{"formula": "Mn(SeO3)2", "sg": "P21/c", "case": "at 600 K", "xc": "r2SCAN+U", "median mean free path Λ of thermal energy carriers [nm]": 30, "thermal-conductivity-weighted median phonon group velocity [km/s]": 2.9, "median lifetime of the phonons responsible for heat conduction [ps]": 9.3}
{"formula": "SnS2", "sg": "#227", "case": "calculated at 300 K", "xc": "r²SCAN", "median mean free path Λ of thermal energy carriers [nm]": 110, "thermal-conductivity-weighted median phonon group velocity [km/s]": 2.3, "median lifetime of the phonons responsible for heat conduction [ps]": 34}
{"formula": "MnIn4SnS8", "sg": "#160", "case": "calculated at 300 K", "xc": "r²SCAN", "median mean free path Λ of thermal energy carriers [nm]": 52, "thermal-conductivity-weighted median phonon group velocity [km/s]": 2.2, "median lifetime of the phonons responsible for heat conduction [ps]": 21}
{"formula": "hcp Re", "case": "calculated at 300 K", "xc": "r²SCAN", "median mean free path Λ of thermal energy carriers [nm]": 70, "thermal-conductivity-weighted median phonon group velocity [km/s]": 2.1, "median lifetime of the phonons responsible for heat conduction [ps]": 33}
{"formula": "SrV2(P2O7)2", "sg": "#2", "case": "calculated at 300 K", "xc": "r2SCAN+U", "median mean free path Λ of thermal energy carriers [nm]": 6.1, "thermal-conductivity-weighted median phonon group velocity [km/s]": 2.6, "median lifetime of the phonons responsible for heat conduction [ps]": 2.4}
{"formula": "Ca2CuO2F2", "sg": "I4/mmm", "case": "at 300 K", "xc": "r²SCAN", "median mean free path Λ of thermal energy carriers [nm]": 10, "thermal-conductivity-weighted median phonon group velocity [km/s]": 3.8, "median lifetime of the phonons responsible for heat conduction [ps]": 2.7}
{"formula": "GeSi2Se6", "sg": "#15", "case": "calculated at 300 K", "xc": "r2SCAN+rVV10", "median mean free path Λ of thermal energy carriers [nm]": 31, "thermal-conductivity-weighted median phonon group velocity [km/s]": 1.8, "median lifetime of the phonons responsible for heat conduction [ps]": 16}
{"formula": "BaAl2SnS6", "sg": "#15", "case": "calculated at 600 K", "xc": "r2SCAN+rVV10", "median mean free path Λ of thermal energy carriers [nm]": 20, "thermal-conductivity-weighted median phonon group velocity [km/s]": 2.5, "median lifetime of the phonons responsible for heat conduction [ps]": 7.4}
{"formula": "Mg2MnSbO6", "sg": "#1", "case": "calculated at 300 K", "xc": "r2SCAN+U", "median mean free path Λ of thermal energy carriers [nm]": 57, "thermal-conductivity-weighted median phonon group velocity [km/s]": 4.1, "median lifetime of the phonons responsible for heat conduction [ps]": 12}
{"formula": "La2NI3", "sg": "C2/m", "case": "at 600 K", "xc": "r2SCAN+rVV10", "median mean free path Λ of thermal energy carriers [nm]": 8.1, "thermal-conductivity-weighted median phonon group velocity [km/s]": 1.5, "median lifetime of the phonons responsible for heat conduction [ps]": 5.1}
{"formula": "SrSbO2Cl", "sg": "#63", "case": "calculated at 300 K", "xc": "r²SCAN", "median mean free path Λ of thermal energy carriers [nm]": 16, "thermal-conductivity-weighted median phonon group velocity [km/s]": 2.4, "median lifetime of the phonons responsible for heat conduction [ps]": 7.5}
{"formula": "Ta2VO6", "sg": "#12", "case": "calculated at 600 K", "xc": "r2SCAN+U", "median mean free path Λ of thermal energy carriers [nm]": 9.6, "thermal-conductivity-weighted median phonon group velocity [km/s]": 2.8, "median lifetime of the phonons responsible for heat conduction [ps]": 3.4}